gas-phase protolysis of cyclopentadienylindium(I) with CH$_3$CH$_2$OH to In(CH$_3$CH$_2$O) + CpH
functional: PW6B95-D3(BJ)//ωB97X-D3(BJ)
enthalpy of reaction at 298 K: 76.6 kJ mol⁻¹

RhCp(CO)2 adsorbed on Rh(211) precovered with 1.7 (Cp) per nm², surface cell area 1.78 nm²
functional: r2SCAN+rVV10//rev-vdW-DF2
remark: the same calculation in rev-vdW-DF2 missed its lab check on clean surfaces; the layer rearranges into a higher form than its reference, and a lower one may exist; an adsorbate's ring lies on the surface, and has nearly left its metal; a bond is so stretched that an adsorbate may be little more than its pieces; it may split as it lands; the search may have missed a lower arrangement of the layer; the slab's lower magnetic state isn't used
change in E$_{ads}$ with respect to the pristine surface (positive = less strongly bound): 0.59 eV

H-terminated diamond(110), reaction CH3(g) + H* → CH4(g) (abstraction by a radical) at a surface C atom, 1.07 nm² surface cell
functional: r2SCAN+rVV10
net Bader charge of the reacting H atom at the saddle point: 0.12 e

isolated manganese adatom on an unsupported 2H-WS$_2$ monolayer
functional: r2SCAN+rVV10
remark: such values missed their lab check
ε(2+/+) − E$_v$: -0.66 eV
E$_c$ − ε(2+/+): 2.63 eV
CTL (+2/+1) w.r.t. vacuum: -6.61 eV
ε(+/0) − E$_v$: 1.45 eV
E$_c$ − ε(+/0): 0.52 eV
CTL (+1/0) w.r.t. vacuum: -4.50 eV

diamond cubic elemental silicon, bismuth on a lattice site paired with an interstitial fluorine atom (Bi$_\text{Si}$–F$_\text{i}$), total spin moment of 0 μB in the +2 charge state and 1 μB in the +1 charge state
functional: HISS
remark: one charge is never the lowest (negative U); the pair isn't bound at some charges
mass-weighted lattice relaxation ΔQ between the +2 and +1 charge states: 1.85 amu^½ Å
largest single-atom relaxation between charge states +2 and +1: 0.22 Å

bilayer of H-MoSTe (S-Mo-Te from the bottom) on H-MoSTe (Te-Mo-S from the bottom) in AbA BcB stacking, atomic planes listed from the bottom, A/B/C for anions and a/b/c for cations
functional: rev-vdW-DF2
remark: not checked against measurements
electrostatic potential of the top vacuum region relative to the bottom one: -90.7 mV
rigid-layer shear mode frequency: 18.5 cm^-1
rigid-layer breathing mode frequency: 31.9 cm^-1
VB1–VB2 splitting at K: 90 meV
change in average atomic-site electrostatic potential from the bottom layer to the top layer: -89.2 mV

chlorine-covered germanium (001) 2×1 surface, reaction GeH2(g) + Cl* → GeH2Cl* (insertion in a surface bond) at a surface Sn atom next to Ge, 2.56 nm² surface cell
functional: r2SCAN+rVV10
remark: not checked against measurements; no saddle was found; the barrier from the intact adsorbed state is unknown
activation barrier from the start of the path: 0.00 eV

aq. H$_2$O$_2$ oxidation of Ga(OH)$_2$(H$_2$O)-PH$_2$ (Ga-P bond, GaP cluster model), microsolvated with 1 extra H2O, 1 mol·L⁻¹ etchant, oxidation in several steps
functional: LC-ωPBE-D3(BJ)/SMD//B3LYP-D4
remark: this method missed its lab check; the change with temperature is unreliable; B3LYP-D4 and ωB97M-V disagree, so the saddle may be misplaced; the metal has fewer neighbors than in many solids, so may react far more easily than its film; the metal may hold too few waters; ωB97M-V's barriers on metals are below measured ones
common logarithm of the transition-state theory (TST) rate per bond per second in 1 molar etchant at 80 °C: -6.5

the gas-phase dissociative ionization e⁻ + Hf(NH2)(NMe2)2 → Hf(NH2)(NMe2) + NMe2⁺ (rearranged) + 2 e⁻
functional: PBE0-D3(BJ)//ωB97X-D3(BJ)
remark: not checked against measurements
thermochemical threshold at 0 K: 9.70 eV

AlH(CH3)2 adsorbed on Al-terminated NiAl(100)
functional: r2SCAN+rVV10//rev-vdW-DF2
remark: the same calculation in rev-vdW-DF2 missed its lab check; some starts fell apart, so it may be short-lived
adsorption energy ΔE$_{ads}$ (exothermic negative): -2.44 eV
E$_f$ [reference phases: Al(s), CH$_4$(g), H$_2$(g)]: -0.48 eV

N$_2$H$_4$ on F-precovered Mo(321) (10.8 F/nm²), surface cell area 1.11 nm²
functional: RPBE//rev-vdW-DF2
remark: the same calculation in rev-vdW-DF2 missed its lab check on clean surfaces; the layer rearranges into a higher form than its reference, and a lower one may exist
adsorption energy ΔE$_{ads}$ (exothermic negative): -0.35 eV
change in E$_{ads}$ with respect to the pristine surface (positive = less strongly bound): 0.79 eV

3C-SiC (F-43m), interstitial Si, net spin 1 μB at charge +3 and 2 μB at charge +2
functional: HISS
remark: the spin is unsure; depends on the cell's size; such barriers missed their lab check, and real ones can be far lower
non-radiative electron-capture barrier by Marcus theory, starting from charge state +3: 0.29 eV

TiN (Fm-3m), cleavage through a sheet of V on Ti sites in the (100) plane, 2.79 V per nm² or 1 per 4 primitive cells of the plane, neutral cell, cut between atomic planes 2.12 Å apart, with Ti and N outermost on both sides
functional: r2SCAN
maximum local magnetic moment at a rigid opening of 0.25 Å: 1.60 μ_B
maximum local magnetic moment at a rigid opening of 0.38 Å: 1.63 μ_B
maximum local magnetic moment at a rigid opening of 0.45 Å: 1.64 μ_B
maximum local magnetic moment at a rigid opening of 0.65 Å: 1.66 μ_B
maximum local magnetic moment at a rigid opening of 0.9 Å: 1.66 μ_B
maximum local magnetic moment at a rigid opening of 1.4 Å: 1.66 μ_B

amorphous oxide with a metal composition of In:Ga:Zn = 3:2:1, 12 O atoms (those within 4 Å of the defect) at an O vacancy holding one H (charge +1; as H on metal; the missing O was bonded to 3 In and 1 Ga; nearest metals In at 2.1 Å, In at 2.3 Å, In at 2.3 Å, Ga at 2.4 Å and Ga at 3.7 Å)
functional: r2SCAN
remark: not checked against measurements; a learned potential made the glass; without the cell's charged background, about 0.2 eV higher per unit of positive charge
initial-state ⟨E$_B$(defect) − E$_B$(no defect)⟩ for the O 1s level of the same atoms: 0.03 eV

wet-etch step in which aqueous F⁻ breaks the Si-Cl bond of Si(SiH$_3$)$_3$-Cl (a model cluster for silicon previously etched with a halogen), associative attack at 1 molar etchant, with 3 more water molecules included explicitly
functional: B3LYP-D4/C-PCM
remark: this method missed its lab check; rough, as its top isn't a saddle
Gibbs free energy increase at 25 °C between the two points that define the ωB97M-V barrier: 39.6 kJ mol⁻¹

hexagonal lanthanum(III) oxide, substitutional manganese on the lanthanum site (Mn$_\text{La}$), charge -1, spin 5/2, about C3v symmetry, nucleus: La with 7 O at 2.33 to 2.79 Å, 3.42 Å from the atom with the most spin, mean of 3 alike
functional: HSE06
integrated spin magnetization in the atom's Voronoi volume: 0.001 electrons
atomic f spin population ρ$_f$ (PAW sphere): 0.001 electrons